DFT results

Within HSE06, neutral yttrium on the copper site (YCu) in CuY3O (Cmcm) (supercell of 30 atoms) is found to have an electronic density of states near the Fermi level (within about 0.4 eV) of 0.601 states/eV per atom.